Compound, Symmetry, Functional, Smallest separation between any rhodium atom and another atom [Å]
RhSn, C2/m, DFT (r2SCAN), 2.700